Calculations on Sb segregant at the Ti-terminated Cu(111)/TiN(111) coincidence interface (0.66 nm² of interface per solute atom, surface cell ratio 4:3, relative rotation 30°, residual TiN strain -2.4% / -2.4%) with RPBE (remark: not checked against measurements; an idealized interface, with no sites tried inside the TiN) yield a solute binding energy at the most stable site relative to a substitutional site in bulk Cu, negative if bound of -0.56 eV.
With r²SCAN, we obtain for Pd at the Σ13 (510)[001] STGB in fcc Cu (substituted for Cu where the boundary is most open, one solute atom per 0.98 nm² of grain boundary) (remark: this method missed its lab check) an energy change on moving the solute from a substitutional site in bulk Cu to the segregation site of -0.50 eV.
With r²SCAN, we obtain for Mg at the coincidence interface of Cu(111) with C-terminated 3C-SiC(-1-1-1) (substituting for Cu 0.8 Å from the interface plane, one solute atom per 0.72 nm², matched at 13:9 surface cells, rotated by 13.9°, SiC strained by -1.4% and -1.4%) (remark: not checked against measurements; an idealized interface, with no sites tried inside the SiC) an energy change on moving the solute from a substitutional site in bulk Cu to the segregation site of -0.44 eV.